Within DFT-HSE06, substitutional carbon on the silicon site in the vicinity of the polar-face 4H-SiC/SiO2 interface (0.8 Å from the SiO2/4H-SiC(0001) Si-face interface (interface 1), on the 4H-SiC side) (remark: one site in one model; a metastable level; includes a wider rearrangement of the stack; its depth differs with its charge; this method missed its lab check) is found to have an E(+2/+1) − EV in terms of the 4H-SiC valence band edge of 0.84 eV and an E(+1/0) − EV in terms of the 4H-SiC valence band edge of 0.16 eV.